Simulation summary

Na3Fr2I5 [C2/m] was studied in PBEsol, where its formation energy equals -1.49 eV/atom.
Within optB86b-vdW, Ga4AgZnRh6 [I4/mmm] (remark: doubtful: it includes the strain energy of another functional's geometry) is found to have a formation energy of -0.51 eV/atom.
Within r2SCAN, GaCsC2S6 [R-3] is found to have a formation energy of -0.24 eV/atom.
SnIn2CdO6 [R3] was studied in r2SCAN+D3(BJ), where its formation energy equals -1.77 eV/atom.
AlAgRb2I6 [Fm-3m] was studied in r2SCAN, where its formation energy equals -1.14 eV/atom.
Within r2SCAN+D4, Sr2As2O2Te3 [C2/m] (remark: doubtful: it includes the strain energy of another functional's geometry) is found to have a formation energy of -1.44 eV/atom.
ZnBa2Ge [Fm-3m] was studied in MS1, where its formation energy equals -0.35 eV/atom.
shandite-type In2Rh3S2 was studied in PET-OMAD-S (machine-learned potential), where its formation energy equals -0.56 eV/atom.
Sn2Hg3Se4Te [R3m] was studied in r2SCAN, where its formation energy equals -0.24 eV/atom.
half-Heusler SnIrNb was studied in SCAN (remark: doubtful: it includes the strain energy of another functional's geometry), where its formation energy equals -0.77 eV/atom.
half-Heusler TiIrAs [F-43m] was studied in HSE06, where its formation energy equals -1.08 eV/atom.
InSr2NaI4Br2 [P1] was studied in MACE-MPA-0 (machine-learned potential), where its formation energy equals -1.62 eV/atom.
Within r2SCAN, Ru2MoTi [Cmcm] is found to have a formation energy of -0.32 eV/atom.
Experimentally, VS (phase not stated) has a formation enthalpy of -188 kJ/mol, or -0.974 eV/atom (298 K). Within LDA, VS [P-6m2] is found to have a formation energy of -1.18 eV/atom.
Ta3Mn2Fe [P4/mmm] was studied in r2SCAN, where its formation energy equals -0.10 eV/atom.
Within mBEEF, Cd4S3Se [Pmm2] (remark: doubtful: it includes the strain energy of another functional's geometry) is found to have a formation energy of -0.74 eV/atom.
Zn2Cd4Ca [I4/mmm] was studied in HSE06, where its formation energy equals -0.14 eV/atom.
Al3In4N7 [R3m] was studied in SOGGA11, where its formation energy equals -0.31 eV/atom.
Cu2TeF6 [R-3] was studied in rVV10, where its formation energy equals -1.57 eV/atom.
Within LDA, ZnAuCa4 [P4/mmm] is found to have a formation energy of -0.38 eV/atom.
Within optPBE-vdW, Hf2ZrS4Se2 [P3m1] is found to have a formation energy of -1.63 eV/atom.
TaRu3B [Pm-3m] was studied in r2SCAN, where its formation energy equals -0.34 eV/atom.
ZnCaSSe [P-4m2] was studied in N12, where its formation energy equals -1.09 eV/atom.
Within PET-OMat-S (machine-learned potential), Sn3Rh5 [Cmmm] is found to have a formation energy of -0.37 eV/atom.
In6Cd4O12Te [I-43m] was studied in SevenNet-0 (machine-learned potential), where its formation energy equals -1.25 eV/atom.
Within r2SCAN, W2NbC2N [Amm2] is found to have a formation energy of -0.51 eV/atom.
Within optB88-vdW, MoRe2Ti [Fm-3m] is found to have a formation energy of -0.31 eV/atom.
Sn2Cu2Mg [C2/m] was studied in MACE-MPA-0 (machine-learned potential), where its formation energy equals -0.03 eV/atom.
B5P3NSb [R3m] was studied in PBEsol, where its formation energy equals 0.01 eV/atom.
CsNaAuBi [Ama2] was studied in PBEsol, where its formation energy equals -0.32 eV/atom.
MgSrO2 [P3121] was studied in SevenNet-0 (machine-learned potential), where its formation energy equals -2.64 eV/atom.
GaAlNi4Zr4Sb2 [I-4] was studied in PBEsol, where its formation energy equals -0.74 eV/atom.